Computed values

| formula | symmetry | system | method | net magnetic moment μ [μB/atom] |
|---|---|---|---|---|
| Fe7Al2 | P-3m1 | at 3 GPa | HSE06 hybrid DFT | 2.11 |